DFT results

crystal	symmetry	system	functional	calculated electronic band gap [eV]
tetragonal Co$_{3}$Pt$_{4}$Cu(1 1 0)	P4/mmm	9.5 Å film	HSE06	0.00